Calculated properties

compound, symmetry, system, functional, result
Sn3Ge2Si7, No. 8, under uniaxial strain of +2.4% in the [001] direction, r2SCAN meta-GGA, longest Sn bond length in the first coordination shell 2.765 Å; average Poisson strain -0.700 %
Pb4SnSe2Te3, Imm2, -, HSE06 hybrid DFT, longest Sn bond length in the first coordination shell 3.193 Å
SnPbCd2Br4I4, No. 2, under biaxial strain of +2.25% in the (100) plane, r2SCAN+rVV10, longest Sn bond length in the first coordination shell 3.185 Å; (100) out-of-plane strain -1.175 %
Cu2HgSnSSe3, Cm, -1% uniaxial strain along [001], r2SCAN meta-GGA, longest Sn bond length in the first coordination shell 2.581 Å; average Poisson strain 0.341 %
NbSn2, Fddd, at 3 GPa, r2SCAN meta-GGA, longest Sn bond length in the first coordination shell 3.622 Å; volume change -2.666 %
β-SnS, Cmcm, +2% biaxial strain in the (010) plane, r2SCAN meta-GGA, longest Sn bond length in the first coordination shell 2.960 Å; (010) out-of-plane strain -0.787 %
Ru6In5Sn, No. 65, -, r2SCAN meta-GGA, longest Sn bond length in the first coordination shell 2.749 Å
ε-Cu3Sn, No. 59, -, r2SCAN meta-GGA, longest Sn bond length in the first coordination shell 2.766 Å
Sn4GeSiC2, Pm, +1.5% uniaxial strain along [100], r2SCAN meta-GGA, longest Sn bond length in the first coordination shell 2.898 Å; average Poisson strain -0.432 %
WTiSn2Se8, No. 12, under biaxial strain of +1% in the (001) plane, r2SCAN meta-GGA, longest Sn bond length in the first coordination shell 2.764 Å; (001) out-of-plane strain -0.539 %
ε-Ag3Sn, No. 59, under biaxial strain of -1% in the (100) plane, r2SCAN meta-GGA, longest Sn bond length in the first coordination shell 3.007 Å; (100) out-of-plane strain 1.136 %
Sr4Ag3Sn, Pmm2, -, r2SCAN meta-GGA, longest Sn bond length in the first coordination shell 2.949 Å
AuCu3Sn4, No. 12, under biaxial strain of -1.6% in the (100) plane, r2SCAN meta-GGA, longest Sn bond length in the first coordination shell 2.792 Å; (100) out-of-plane strain 1.172 %
SnClI, No. 62, under uniaxial strain of +0.5% in the [010] direction, r2SCAN+rVV10, longest Sn bond length in the first coordination shell 3.079 Å; average Poisson strain -0.172 %
orthorhombic PdSn, -, under uniaxial strain of +1.6% in the [010] direction, r2SCAN meta-GGA, longest Sn bond length in the first coordination shell 2.816 Å; average Poisson strain -0.708 %
CdZnSnO4, Pmma, -, r2SCAN meta-GGA, longest Sn bond length in the first coordination shell 2.143 Å